{"compound": "one Ta atom on free-standing monolayer 1H-MoTe2 with O in place of one Te of the upper face", "system": "where it lands from below", "method": "r²SCAN+rVV10", "remark": "this method missed its lab check", "height above the sheet's mid-plane [Å]": -3.34}
{"compound": "one Ca adatom on free-standing monolayer h-BN carrying a single Stone-Wales defect", "system": "where it lands from below", "method": "r²SCAN+rVV10", "remark": "this method missed its lab check; the atom heals the defect", "height above the sheet's mid-plane [Å]": -2.42}
{"compound": "one Sc atom on free-standing monolayer 1T-PtS2 with one S vacancy in the upper face", "system": "where it lands from below", "method": "r²SCAN+rVV10", "remark": "this method missed its lab check", "height above the sheet's mid-plane [Å]": -1.72}
{"compound": "Nb adatom on a free-standing 1T-TiS2 monolayer containing a single top-layer S vacancy", "system": "where it lands from above", "method": "r²SCAN+rVV10", "remark": "this method missed its lab check", "height above the sheet's mid-plane [Å]": 2.05}
{"compound": "one scandium atom on an unsupported 1H-WS2 monolayer with two neighbouring sulfur vacancies on the upper side", "system": "where it lands from below", "method": "r²SCAN+rVV10", "remark": "this method missed its lab check", "height above the sheet's mid-plane [Å]": -2.92}
{"compound": "individual Re atom on a free-standing 1H-MoSe2 monolayer in which O occupies one Se site of the upper Se plane", "system": "where it lands from below", "method": "r²SCAN+rVV10", "remark": "this method missed its lab check", "height above the sheet's mid-plane [Å]": -1.47}